DFT results

clean W(110), surface W atom (bonded to 10 W, and to N of the adsorbate; 0.2 Å above the adsorbate-free surface's top heavy atom; one of 3 alike) beside intact adsorbed Ti(NMe2)4, surface coverage 0.88 nm⁻² / r2SCAN+rVV10 (remark: at best metastable, as a reacted form is lower) / shortest W–W bond length: 2.73 angstrom / upper end of the W–W bond-length range: 3.22 angstrom / W–N(ads) bond length: 2.24 angstrom